HSE06 ΔSCF on r2SCAN+rVV10 geometries run on hydroxylated monoclinic HfO₂ (1̄11) facet with 2.3 terminal OH and 2.3 μ-OH groups per nm², Hf atom (in C9H16HfN2; bonded to 2 N and 6 C, and to 2 O of the surface) of the adsorbed product of the step O-Hf(C5H5)(NMe2)2* + O → O-Hf(C5H5)(NMe2)(NMeCH2)* + OH (earlier: HfCp(NMe2)3 binds at O-H and loses NMe2 as HNMe2), coverage 0.76 × 10¹⁴ cm⁻² (remark: not checked against measurements; the product may have lower forms; less sure for a transition metal in a compound) finished: Hf 4f7/2 XPS chemical shift relative to hafnium bonded to 3 N and 5 C in gaseous cyclopentadienyl tris(dimethylamino)hafnium = 0.48 eV